Computed values

Within r2SCAN, the Li_Zn–Liᵢ pair in zinc monoxide (charge 0, atom: Li with 3 O at 1.81 to 1.96 Å, 1 Li at 2.07 Å and 4 Zn at 2.58 to 2.67 Å, part of the defect) is found to have a Bader charge of Li (ground state) of 0.84 e.